ZnSbS₃ [C2/m, monoclinic] / rVV10 / enthalpy of formation: -0.3 eV per atom
VZr2S3Se3 [P3m1] / HSE06 (remark: doubtful) / calculated band gap: 0.5 eV